[ωB97M-V//ωB97X-D3(BJ)] the gas-phase dissociative electron attachment e⁻ + MoSCl4 → MoSCl3⁻ + Cl (remark: not checked against measurements; unsure, as CCSD(T) disagrees): thermochemical threshold at 0 K = -1.29 eV
[r2SCAN + spin-orbit coupling] L12 Pd3Pb, relaxed using the r2SCAN functional: vF (Fermi-surface average) = 3.60 ×10⁵ m/s
[HSE06 on r2SCAN geometries] amorphous phase of InGaZnO4 (270 K/ps quench), O atom (bonded to 1 In and 2 Ga; 2.37 Å from the defect) at interstitial H (charge -1; as a hydroxyl; nearest metals Zn at 2.1 Å, Ga at 2.3 Å, Ga at 2.5 Å, In at 2.9 Å and In at 3.2 Å) (remark: such values missed their lab check; a learned potential made the glass; metals trap two of the electrons, and in HSE06 such forms are almost never as stable as charge +1; includes a lasting rearrangement of the glass): nuclear quadrupole coupling constant C_Q of ¹⁷O = 4.40 MHz
[transition-state theory on r2SCAN+rVV10] a-SiO2 with an OH site density of 4.1 sites/nm², reaction [C4H10O3P]* + Ru(dmbd)(CO)3 → [C4H10O3P]Ru(dmbd)(CO)2* + CO (Ru(dmbd)(CO)3 = tricarbonyl(2,3-dimethylbutadiene)ruthenium) at a full inhibitor layer of butylphosphonic acid (bound by BuPO3H2 + OH* → PC4H10O3* + H2O; 3.4 per nm²), 1.45 nm² surface unit cell, gas-phase pressure of 10 Pa (remark: not checked against measurements; an unconfirmed saddle; one patch of a glass that a learned potential made; the slab has a lower form; with estimated vibrations): Arrhenius activation energy of the reaction from the adsorbed state at 250 °C = 1.42 eV, log10 of the prefactor of the reaction from the adsorbed state in s⁻¹ at 250 °C = 13.6, log k (base 10, k in s⁻¹) for the surface reaction from the adsorbed state at 250 °C = -0.1, log10(k_rev/s⁻¹) at 250 °C = 11.0, decadic logarithm of the reaction probability per incident molecule at 250 °C = -13.9
[DFT (r2SCAN)] cubic GaAs (gallium arsenide) (space group No. 216), cleavage fracture along a (110) sheet of H_i defects, 8.8 H per nm² or 2 per primitive cell of the plane, neutral cell, cut between atomic planes 2.00 Å apart, with Ga and As outermost on both sides, with H in the crystal before cleaving (remark: the guests' form in the crystal is probably only metastable): net Bader charge of hydrogen, the lower of its 2 different values = -0.07 e, higher of the 2 distinct H Bader charges = -0.04 e, shortest H-H interatomic distance = 0.748 angstrom, out-of-plane expansion at the sheet = 0.14 angstrom
[HSE06-D3//r2SCAN+rVV10] GaMe3 adsorbed on bare monoclinic ZrO2(-111), coverage 0.75 per nm², intact (remark: not checked against measurements): adsorption energy (negative if bound) = -1.72 eV
[RPBE] diffusion of the interstitial C along the Σ5 (310)[001] symmetric tilt grain boundary in CsCl-type RuAl (remark: not checked against measurements): segregation energy relative to the same defect in bulk RuAl (negative = favourable) = -0.81 eV
[hybrid DFT (HSE06)] Sn_In with added H near the a-HfO2/a-In2O3 interface, 6.6 Å deep in a-In2O3, measured from interface 1 (remark: one site in one model; shallow levels aren't counted): most stable charge state over the full EF range of the a-In2O3 bandgap = 2 e
[DD-r2SCAN] 4H-silicon carbide, interstitial tantalum atom, net magnetization 1 μB (q = +2), 0 μB (q = +1) (remark: such values missed their lab check): reorganization energy in charge state +2, from the optimized geometry of charge state +1 = 0.33 eV, S (q = +2, from the q = +1 geometry) = 7.9, energy of the effective phonon mode at charge +2, 1D configuration coordinate for the +2/+1 transition = 34 meV, reorganization energy in charge state +1, from the optimized geometry of charge state +2 = 0.34 eV, S (q = +1, from the q = +2 geometry) = 7.8, energy of the effective phonon mode at charge +1, 1D configuration coordinate for the +2/+1 transition = 35 meV
[ωB97M(2)//PBE0-D3(BJ)] gas-phase reaction ZrF(OMe)3 → Zr(OMe)3 + F (remark: not checked against measurements): bond dissociation enthalpy at 298 K = 642.4 kJ/mol
[HISS] O-site F dopant in amorphous InGaZnO (In/Ga/Zn = 1/3/6), at an O site originally bonded to In at 2.12 Å, Zn at 2.15 Å, In at 2.29 Å, In at 2.41 Å, Fermi level at the conduction band minimum, against ½F2 and ½O2 (remark: a learned potential made the glass; not checked against measurements; one site in one model): E_form, charge state +1 = -0.81 eV, E_form, charge state -1 = -0.86 eV
[r2SCAN + Boltzmann transport with a constant mean free path] 4H-silver, relaxed using the r2SCAN functional (remark: this method missed its lab check): weak-field ordinary Hall coefficient at 295 K with the magnetic field along the a axis = -0.807 ×10⁻¹⁰ m³/C, RH (ordinary, B → 0, B ∥ c, T = 295 K, negative if electron-like) = -0.555 ×10⁻¹⁰ m³/C, ordinary RH at 295 K (low-field limit, directional average, negative if electron-like) = -0.723 ×10⁻¹⁰ m³/C
[RPBE//rev-vdW-DF2] dissociation of adsorbed CNH2 into adsorbed CNH and H on Mo(110): intrinsic activation energy of the surface step, from the adsorbed reactant = 1.20 eV
[G₀W₀@r2SCAN + r2SCAN relaxation energies] bixbyite yttria, titanium replacing yttrium, 8a site, CN = 6 (O), d_avg = 2.28 Å (remark: less sure for a partly filled d or f shell; the host's gap may be too narrow; not converged with the cell's size; not checked against measurements): E(+/0) - E_VBM = 4.02 eV
[DFT (r2SCAN)] Rh (space group Fm-3m), free-standing 0.63 nm diameter [110] nanowire, 6 atoms per repeat (remark: magnetic here, unlike the bulk, perhaps spuriously; functionals differ widely on its moments; a lower magnetic state may have been missed): Fermi-level DOS per atom = 0.785 states/(eV atom)
[transition-state theory on rev-vdW-DF2//r2SCAN+rVV10] TiN(100) (clean surface), reaction Ru(chd)(CO)3 → Ru(chd)(CO)2* + CO* (Ru(chd)(CO)3 = tricarbonyl(1,3-cyclohexadiene)ruthenium) at a full inhibitor layer of acetylacetone (enol) (bound by Hacac → C5H7O2* + ½ H2; 3.4 per nm²), 1.78 nm² surface unit cell, gas-phase pressure of 10 Pa (remark: not checked against measurements; from a constrained structure, not a true saddle; with estimated vibrations): decadic logarithm of the reaction probability per incident molecule at 250 °C = -36.7